Simulation summary

We ran OFR2 on Au2Ba2Ge3Mg2Si (#5) (remark: doubtful: it includes the strain energy of another functional's geometry) and found that its energy of mixing from BaMgAuSi2 and BaMgAuGe2 in the I-4m2 structure is -2.734 meV/atom. We ran MS2 on Ba2Mg2Au2Si3Ge (C2) (remark: doubtful: it includes the strain energy of another functional's geometry) and found that its energy of mixing from BaMgAuSi2 and BaMgAuGe2 in the I-4m2 structure is 3.732 meV/atom.